PBEsol gives Fe5S6 (space group P-31c) a density of states within about 0.4 eV of the Fermi energy of 1.009 states/eV per atom.

PBEsol gives VNbO4 (space group P21/m) (+4.5% shear strain between [001] and [100]) a density of states within about 0.4 eV of the Fermi energy of 0.337 states/eV per atom, a spin polarization near EF of 66.77 %, a largest local magnetic moment (spin contribution) of 1.524 μB, a total energy per atom referenced to zero strain of 2.332 meV atom⁻¹ and a shear stress of 0.956 GPa.

SCAN predicts that Ca3Sb2P (space group P-62m) (remark: doubtful) has a density of states within about 0.4 eV of the Fermi energy of 0.108 states/eV per atom.

HSE06 predicts that Cu2CdGeS4 (copper cadmium germanium sulfide) (space group Ama2) has a density of states within about 0.4 eV of the Fermi energy of 0.247 states/eV per atom.

LDA gives TiRuSi (space group Pnma) (+2% uniaxial strain along [010]) (remark: doubtful: the average over energy may be far from the value at the Fermi level itself, and can even change the other way) a density of states within about 0.4 eV of the Fermi energy of 0.571 states/eV per atom.

r2SCAN-L gives Zr8C4O (space group P-4m2) (+1.5% biaxial strain in the (001) plane) a density of states within about 0.4 eV of the Fermi energy of 0.540 states/eV per atom.

PBEsol predicts that FeNi9Zn2 (space group P4/mmm) (at 7.5 GPa) has a density of states within about 0.4 eV of the Fermi energy of 1.034 states/eV per atom, a spin polarization near EF of -30.60 % and a largest local magnetic moment (spin contribution) of 2.562 μB.

PBEsol predicts that CrAu6In (space group P4/mmm) (spins alternating (001) planes) has a density of states within about 0.4 eV of the Fermi energy of 0.382 states/eV per atom, a largest local magnetic moment (spin contribution) of 3.575 μB and a ΔE vs. ferromagnetic start of -66.16 meV per Cr atom.

r2SCAN+rVV10 gives ordered Ti2Mo0.5W0.5SeTe5 (space group Cm) (-1% uniaxial strain along [010]) a density of states within about 0.4 eV of the Fermi energy of 0.690 states/eV per atom, a total energy per atom referenced to zero strain of 0.640 meV atom⁻¹ and a σ (uniaxial, tension positive) of -0.832 GPa.

HSE06 gives TiCo6Si5 (space group Cmmm) a density of states within about 0.4 eV of the Fermi energy of 0.158 states/eV per atom, a spin polarization near EF of 97.26 % and a largest local magnetic moment (spin contribution) of 1.246 μB.

optB88-vdW gives ordered Hf0.5Zr0.5CuGa (space group P-6m2) (+0.5% uniaxial strain along [0001]) a density of states within about 0.4 eV of the Fermi energy of 0.676 states/eV per atom.

r2SCAN gives IrCo2Ni8 (space group C2/m) (-2% uniaxial strain along [010]) a density of states within about 0.4 eV of the Fermi energy of 0.999 states/eV per atom, a spin polarization near EF of -64.33 % and a largest local magnetic moment (spin contribution) of 1.970 μB.

r2SCAN+D3(BJ) predicts that VSeTe (space group P-3m1) has a density of states within about 0.4 eV of the Fermi energy of 0.337 states/eV per atom, a spin polarization near EF of 24.72 % and a largest local magnetic moment (spin contribution) of 1.259 μB.

LDA gives WIr2Co (space group I4/mmm) (spins 90° spiral) a density of states within about 0.4 eV of the Fermi energy of 0.956 states/eV per atom, a largest local magnetic moment (spin contribution) of 0.921 μB and an E − E(parallel-spin start) of 7.287 meV per Co atom.

v2-sregTM predicts that In6O (space group R-3m) has a density of states within about 0.4 eV of the Fermi energy of 0.331 states/eV per atom.

PBEsol predicts that Mn2Pt3Pd3 (space group P1) (on the lattice of Mn2Pt3Ni3) has a density of states within about 0.4 eV of the Fermi energy of 0.852 states/eV per atom and a largest local magnetic moment (spin contribution) of 3.007 μB.

r2SCAN gives Fe3Zn (space group R-3m) (spins alternating (11-20) planes) a density of states within about 0.4 eV of the Fermi energy of 0.872 states/eV per atom, a largest local magnetic moment (spin contribution) of 2.657 μB and an energy difference E − E(FM start) of 226.7 meV per Fe atom.

PBEsol predicts that L10 NiFe (space group P4/mmm) (+3% uniaxial strain along [100]) (remark: not the ground state) has a density of states within about 0.4 eV of the Fermi energy of 1.294 states/eV per atom, a largest local magnetic moment (spin contribution) of 2.413 μB, a total energy per atom referenced to zero strain of 7.143 meV atom⁻¹ and a σ (uniaxial, tension positive) of 6.713 GPa. In experiments on unstrained Fe0.5Ni0.5 (alloy, Fm-3m), the ordered moment is 2.54 μB (single crystal, for Fe, 300 K, disordered, neutron scattering).

PBEsol predicts that Au2TlInS4 (space group P2221) has a density of states within about 0.4 eV of the Fermi energy of 0.208 states/eV per atom.

SOGGA predicts that PtCo5Al6 (space group Cmmm) has a density of states within about 0.4 eV of the Fermi energy of 0.500 states/eV per atom, a spin polarization near EF of 21.73 % and a largest local magnetic moment (spin contribution) of 0.330 μB.

r2SCAN predicts that AgInSe2 (silver indium diselenide) (space group Pmn21) has a density of states within about 0.4 eV of the Fermi energy of 0.067 states/eV per atom and a ΔE relative to the I-42d configuration of 69.12 meV atom⁻¹.

WC gives Nb2CN (space group P-3m1) a density of states within about 0.4 eV of the Fermi energy of 0.404 states/eV per atom.

HSE06 predicts that La2AsSe (space group P4/mmm) has a density of states within about 0.4 eV of the Fermi energy of 0.323 states/eV per atom.

SCAN gives ZrPt3Se6Te2 (space group P3m1) a density of states within about 0.4 eV of the Fermi energy of 0.262 states/eV per atom.